First-principles data

Formula	Symmetry	Method	m_h at 30° to the (100) plane normal [m_0]	Hole mass 6° off [11−1] [m_0]
C10H9BrN4S	P-1	r2SCAN+rVV10	3.8	9.3